First-principles data

Q: What does PBEsol on HSE06 geometries give for F incorporated on the O sublattice paired with F incorporated on the O sublattice (FO–FO) in alpha-alumina (defect charge +1, electron spin 1/2, point symmetry ~C2) (remark: this charge is never the stable one)?
A: The summed spin population Σρ(Al) is 0.49 electrons, the summed spin population Σρ(F) is 0.24 electrons and the summed spin population Σρ(O) is 0.27 electrons.